Calculated properties

β-gallia (C2/m), vacancy on the oxygen sublattice complexed with beryllium at the gallium position, charge -1, at a 6-fold site of Ga and a 3-fold site of O, C1 but nearly Cs symmetry, atom: the defect's Be, with 3 O as neighbours
functional: r2SCAN
Einstein frequency along the stiffest axis (all other atoms fixed): 784 cm⁻¹
middle principal Einstein frequency of the atom with the rest of the lattice held fixed: 756 cm⁻¹
ν̃_E (softest axis, all other atoms fixed): 414 cm⁻¹

amorphous 1:2:1 indium-gallium-zinc oxide, Zn atom (bonded to 4 O at 1.88 to 2.11 Å), defect-free, melt-quenched sample 8
functional: LAK on r2SCAN geometries
remark: such values missed their lab check; a learned potential made the glass; the sign means little, as η is near 1
⁶⁷Zn NMR quadrupolar coupling parameter C_Q: 24.1 MHz

reaction Rh(acac)(cod)* → Rh(cod)* + acac* on Rh(111) precovered with 7.6 O per nm², 1.57 nm² cell, acac: acetylacetonate, cod: 1,5-cyclooctadiene
functional: r2SCAN+rVV10//rev-vdW-DF2
remark: the same calculation in rev-vdW-DF2 missed its lab check on clean surfaces' barriers; the layer has a lower arrangement that the search missed; the layer rearranges into a higher form than its reference, and a lower one may exist; the search may have missed a lower arrangement of the layer; the slab's lower magnetic state isn't used; the clean surface's value is doubtful
TS energy shift, covered minus clean surface, gas-referenced: 1.65 eV

AlIr (Pm-3m), vacancy-assisted osmium migration, substituting for Ir, as a complex with a vacant Ir site
functional: r2SCAN
remark: not checked against measurements; the ideal crystal is unstable in this method; an upper bound; activation energies built on it missed their lab check
migration barrier in all three dimensions: 6.14 eV
maximum saddle-point energy of the dopant-moving jumps, with the lowest dopant–vacancy pair as zero: 5.44 eV

luzonite AlGa3As4, platinum interstitial, ordered phase of the alloy
functional: G0W0 from r2SCAN + r2SCAN relaxation energies
remark: a lower state may be missing; spin-orbit coupling matters here, and is left out; less sure for a partly filled d or f shell; not converged with the cell's size; not checked against measurements
E(0/1+) - E_VBM: 0.28 eV

reaction Al(N(CH3)2)2(dmap)* → Al(N(CH3)2)2* + dmap* on Al-terminated NiAl(100), dmap: 1-dimethylamino-2-propoxide
functional: optB88-vdW//rev-vdW-DF2
remark: the same calculation in rev-vdW-DF2 missed its lab check
activation barrier relative to the adsorbed reactant: 0.42 eV
transition-state energy referenced to the vapor-phase reactant: -3.06 eV

bare Nb(110), ordered monolayer of the amine C8H19N (R-NH2 → RNH2*, R = octyl), 4.34 molecules per nm², 1 per cell
functional: rev-vdW-DF2
remark: not checked against measurements
SAM formation energy per molecule vs the unfunctionalized surface and gas-phase precursor (negative if exothermic): -1.51 eV
reaction energy per unit area relative to the uncoated surface and gas-phase molecules (negative = favorable): -6.6 eV/nm²
φ (uncoated substrate): 4.68 eV

bixbyite In2O3 (Ia-3), N on O's site next to N on O's site, charge +3, C2 symmetry
functional: RPBE at r2SCAN's lattice
N–N bond length at the defect: 1.195 Å

solid Al2(C9H14N2)2(Me)2 (C9H14N2 has SMILES CC(C)(C)[N-]Cc1ccc[n-]1), molecular crystal, space group C2/c, 4 formula units per primitive cell
functional: rev-vdW-DF2
density: 1.225 g/cm^3
cell edge length parallel to the unique axis: 14.999 Å

the reactant complex of the gas-phase protolysis Sc(N(CH3)2)3 + N2H4 → Sc(N(CH3)2)2(NH2NH) + HN(CH3)2, singlet
functional: ωB97X-D3(BJ)
H-N internuclear distance for the bond formed in going from reactants to products: 2.28 Å
MBO of the H–N bond that forms in the reaction: 0.03

amorphous ternary oxide containing gallium and zinc in a mole ratio of 5 to 1, Ga atom (bonded to 5 O; 3.31 Å from the defect) at an O vacancy with one H 3.9 Å away (charge -1; as H on metal; the missing O was bonded to 2 Ga and 2 Zn; the metals nearest to the vacant site are Ga at 1.4 Å, Ga at 1.7 Å, Ga at 2.1 Å, Ga at 3.0 Å and Ga at 3.6 Å)
functional: r2SCAN
remark: not checked against measurements; a learned potential made the glass; metals trap two of the electrons; without the cell's charged background, about 0.2 eV higher per unit of positive charge; with the core hole its sign may differ
Ga 1s BE shift (initial state only) vs. mean Ga BE of the defect-free film: -0.34 eV
initial-state Ga 1s core-level binding energy shift relative to the same atom in the defect-free structure: 0.06 eV

homogeneous gas reaction in which MoOF4 and SiH2I2 swap ligands to yield MoOF3I and SiH2FI
functional: transition-state theory with Eckart tunneling on PBE0-D3(BJ)//ωB97X-D3(BJ)
remark: not checked against measurements; part of the path wasn't followed, so the barrier may be higher
log10 of the bimolecular rate constant in cm³/(molecule·s) at 100 °C (high-pressure limit): -21.8
log10 of the bimolecular rate constant in cm³/(molecule·s) at 200 °C (high-pressure limit): -20.4
log10 of the bimolecular rate constant in cm³/(molecule·s) at 300 °C (high-pressure limit): -19.4
log10 of the bimolecular rate constant in cm³/(molecule·s) at 400 °C (high-pressure limit): -18.7